First-principles data

Within TASK, the O-decorated V_N near the interface between Si3N4 and the polar Al0.25Ga0.75N surfaces (1.4 Å into the amorphous Si3N4 from interface 2, the N face, (000-1), of Al0.25Ga0.75N against Si3N4) (remark: one site in one model; a metastable level in HSE06; the same calculation in HSE06 missed its lab check) is found to have a (+1/0) charge transition level above the VBM of Al0.25Ga0.75N of 3.66 eV and a (0/-1) charge transition level above the VBM of Al0.25Ga0.75N of 2.09 eV.
an O vacancy near the SiO2/polar-Al0.25Ga0.75N interfaces (4.7 Å into the amorphous SiO2 from interface 2, the N face, (000-1), of Al0.25Ga0.75N against SiO2, at a site bonded to 2 Si) was studied in DFT-r2SCAN (remark: one site in one model; a metastable level in HSE06; its rebonding leaves an atom further out short of a bond; the same calculation in HSE06 missed its lab check), where its (+2/+1) charge transition level above the VBM of Al0.25Ga0.75N equals 1.61 eV and its (+1/0) charge transition level above the VBM of Al0.25Ga0.75N equals 0.20 eV.
Within TASK, N-on-O substitution close to the Al2O3/Al0.25Ga0.75N(0001) heterointerface (1.0 Å into the amorphous Al2O3 from interface 1, the Ga face, (0001), of Al0.25Ga0.75N against Al2O3, at a site bonded to 2 Al + 1 Ga) (remark: one site in one model; the glass itself may hold the carrier; a nearby site is lower; a lower state of another sort isn't counted; includes a wider rearrangement of the stack; not converged with the cell's size; the same calculation in HSE06 missed its lab check) is found to have a (+3/+2) charge transition level above the VBM of Al0.25Ga0.75N of 0.34 eV.